Simulation summary

Crystal & Space group & System & Theory & Remark & Substitutional energy [eV] \\
\hline
MgHg2Zn2Te5 & R3m & Sb_Hg (site 1 of 2), substituted fraction x = 1/8 & LDA & doubtful: it includes the strain energy of another functional's geometry & 1.85 \\
Ti3GaC & C2/m & Ta substituting for Ti (next to 1 C), 1 in 18 & r2SCAN & - & 0.30 \\